With r2SCAN, we obtain for SrY2F8 (space group P4/mmm) a V/N of 15.4 Å³/atom.
With r2SCAN, we obtain for Ba8PtSi2O14 (space group C2/m) a V/N of 16.9 Å³/atom.
Calculations on Rb3GdP2O8 (space group P-3m1) with r2SCAN yield a V/N of 16.5 Å³/atom.
Calculations on AlPt6Ni (space group Fmmm) with r2SCAN yield a V/N of 14.6 Å³/atom.